Computed values

With PET-OMat-S (machine-learned potential), we obtain for Ca<sub>2</sub>FeCo<sub>3</sub>Si<sub>4</sub> in C222, orthorhombic a Voigt–Reuss–Hill shear modulus of 75.11 GPa, an E<sub>VRH</sub> of 183.0 GPa, a largest normal-mode wavenumber at the simulation cell's Brillouin-zone center of 398.4 cm^-1, an enthalpy of mixing ΔH<sub>mix</sub> from the I4/mmm end members CaFe<sub>2</sub>Si<sub>2</sub> and CaCo<sub>2</sub>Si<sub>2</sub> of -7.251 meV per atom, a Poisson's ratio (Hill) of 0.218 and a longitudinal wave speed c<sub>L</sub> in a polycrystal of 6.688 km s⁻¹.